formula & system & functional & remark & ground-state QTAIM charge of Hf [e] & q$_{Bader}$(Hf) with the core hole (hole charge included) [e] & range of initial-state Hf 4f7/2 core-level shifts among like atoms (max − min) [eV] \\
\hline
bare monoclinic HfO2(-111) & surface Hf atom (bonded to 6 O, and to O of the adsorbate; 1.3 Å below the adsorbate-free surface's top heavy atom; one of 2 alike) beside intact adsorbed acetic acid, coverage 0.76 per nm² & r2SCAN on r2SCAN+rVV10 geometries & at best metastable, as a reacted form is lower & 2.67 & 2.80 & 0.19 \\